According to HSE06, a technetium-for-aluminum substitution (Tc_{Al}) in sapphire (aluminum oxide) (charge +2, spin 1, about C1 symmetry, nucleus: O with 3 Al at 1.88 to 2.04 Å and 1 Tc at 1.93 Å, 1.93 Å from the atom with the most spin) has a principal component of A(¹⁷O) with the smallest absolute value of -6.83 MHz, a ¹⁷O principal hyperfine coupling constant (middle by magnitude) of 7.09 MHz, a ¹⁷O HFC principal value Aii (greatest in magnitude) of -11.6 MHz and a core-polarisation term of the isotropic ¹⁷O HFCC of 7.37 MHz.